Computed values

1. orthorhombic Cu2SiS3 in Cmc2_1, orthorhombic, substitutional vanadium impurity at the Si site, 1 of 6 replaced: PBEsol+DMFT largest persistent d-electron local moment in the paramagnet 1.396 Bohr magnetons, maximum equal-time d-shell moment 2.082 Bohr magnetons
2. hexagonal FePt5 in P-62m, hexagonal, (10-10) surface, d_slab = 16.5 Å: PBEsol+DMFT largest persistent d-electron local moment in the paramagnet 2.992 Bohr magnetons, maximum equal-time d-shell moment 3.118 Bohr magnetons
3. L12 Ni3Ge, substitutional Li impurity at the Ge site, 1 of 8 replaced: PBEsol+DMFT largest persistent d-electron local moment in the paramagnet 0.137 Bohr magnetons, maximum equal-time d-shell moment 1.008 Bohr magnetons
4. LiNbO3-type magnesium metatitanate: PBEsol+DMFT largest persistent d-electron local moment in the paramagnet 0.015 Bohr magnetons, maximum equal-time d-shell moment 1.172 Bohr magnetons
5. tetragonal FeNiZn2 in P4/mmm, tetragonal, substitutional Au impurity at the Ni site, 1 of 8 replaced: PBEsol+DMFT largest persistent d-electron local moment in the paramagnet 2.091 Bohr magnetons, maximum equal-time d-shell moment 2.431 Bohr magnetons
6. trigonal Co2AgCu2 in P3m1, trigonal, substitutional Li impurity at the Ag site (site 2 of 2), 25% Li doping: PBEsol+DMFT largest persistent d-electron local moment in the paramagnet 1.147 Bohr magnetons, maximum equal-time d-shell moment 1.728 Bohr magnetons
7. cubic FeCoNiAl in F-43m, cubic, neutral Al on the Ni site, simulation box of 32 atoms: PBEsol+DMFT largest persistent d-electron local moment in the paramagnet 2.465 Bohr magnetons, maximum equal-time d-shell moment 2.688 Bohr magnetons
8. Y2CoNiB2N2 in P-4m2, neutral Co-on-Ni antisite, 32-atom cell: PBEsol+DMFT largest persistent d-electron local moment in the paramagnet 0.076 Bohr magnetons, maximum equal-time d-shell moment 1.414 Bohr magnetons
9. monoclinic Ta4Nb2C5 in C2/m, monoclinic: PBEsol+DMFT largest persistent d-electron local moment in the paramagnet 0.081 Bohr magnetons, maximum equal-time d-shell moment 1.663 Bohr magnetons
10. orthorhombic nickel bismuthide (NiBi) in Cmcm, orthorhombic: PBEsol+DMFT largest persistent d-electron local moment in the paramagnet 0.076 Bohr magnetons, maximum equal-time d-shell moment 0.961 Bohr magnetons
11. IrRhZnGa in F-43m: PBEsol+DMFT largest persistent d-electron local moment in the paramagnet 0.036 Bohr magnetons, maximum equal-time d-shell moment 1.128 Bohr magnetons, quasiparticle mass enhancement 1/Z 1.051
12. orthorhombic Ta5Ni in Cmmm, orthorhombic: PBEsol+DMFT largest persistent d-electron local moment in the paramagnet 0.098 Bohr magnetons, maximum equal-time d-shell moment 1.080 Bohr magnetons, quasiparticle mass enhancement 1/Z 1.057
13. PdFe2CoNi in P4mm: PBEsol+DMFT largest persistent d-electron local moment in the paramagnet 2.688 Bohr magnetons, maximum equal-time d-shell moment 2.860 Bohr magnetons
14. Cr6GaAs in Pm-3, Si substituting for Ga, 1 in 4: PBEsol+DMFT largest persistent d-electron local moment in the paramagnet 0.193 Bohr magnetons, maximum equal-time d-shell moment 1.972 Bohr magnetons
15. orthorhombic CrMn2InN in Cmmm, orthorhombic: PBEsol+DMFT largest persistent d-electron local moment in the paramagnet 1.994 Bohr magnetons, maximum equal-time d-shell moment 2.685 Bohr magnetons
16. orthorhombic Zr3TiFe2As3 in Amm2, orthorhombic: PBEsol+DMFT largest persistent d-electron local moment in the paramagnet 1.500 Bohr magnetons, maximum equal-time d-shell moment 2.152 Bohr magnetons, quasiparticle mass enhancement 1/Z 3.680
17. hexagonal La3NiInS7 in P6_3, hexagonal, substitutional Sb impurity at the S site (site 1 of 3), 1 of 14 replaced: PBEsol+DMFT (remark: not the ground state) largest persistent d-electron local moment in the paramagnet 0.739 Bohr magnetons, maximum equal-time d-shell moment 1.000 Bohr magnetons
18. monoclinic PtCo2Ir2Al5 in Cm, monoclinic: PBEsol+DMFT (remark: doubtful: the cells may differ in a second way, such as a distortion that only some of them made, so their differences needn't come from the stated change) largest persistent d-electron local moment in the paramagnet 0.251 Bohr magnetons, quasiparticle mass enhancement 1/Z 1.341
19. monoclinic silver nickelate (AgNiO2) in C2/m, monoclinic, (100) surface, d_slab = 10.4 Å: PBEsol+DMFT largest persistent d-electron local moment in the paramagnet 1.159 Bohr magnetons, maximum equal-time d-shell moment 1.464 Bohr magnetons
20. cubic RuFeIrSi in F-43m, cubic: PBEsol+DMFT largest persistent d-electron local moment in the paramagnet 2.783 Bohr magnetons, maximum equal-time d-shell moment 2.939 Bohr magnetons
21. tetragonal FeRh6Pt in P4/mmm, tetragonal: PBEsol+DMFT largest persistent d-electron local moment in the paramagnet 2.302 Bohr magnetons, maximum equal-time d-shell moment 2.694 Bohr magnetons
22. Hf2TiGa2 in P4/mbm: PBEsol+DMFT largest persistent d-electron local moment in the paramagnet 0.628 Bohr magnetons, maximum equal-time d-shell moment 1.700 Bohr magnetons, quasiparticle mass enhancement 1/Z 1.316
23. Cu3Au-type TiIr3, (111) surface, d_slab = 8.9 Å: PBEsol+DMFT largest persistent d-electron local moment in the paramagnet 0.105 Bohr magnetons, maximum equal-time d-shell moment 1.564 Bohr magnetons, quasiparticle mass enhancement 1/Z 1.026
24. tetragonal ordered WMn2Ge0.5Si0.5 in P4/mmm, tetragonal: PBEsol+DMFT largest persistent d-electron local moment in the paramagnet 0.201 Bohr magnetons, maximum equal-time d-shell moment 1.876 Bohr magnetons, quasiparticle mass enhancement 1/Z 1.274